Calculated properties

At the DFT (PBEsol) level, cubic LaPd4Zn (F-43m) shows a volume of 18 Å³/atom.

At the HSE06 hybrid DFT level, rhombohedral Y2PTe (R-3m) shows a calculated band gap of 0.0 eV.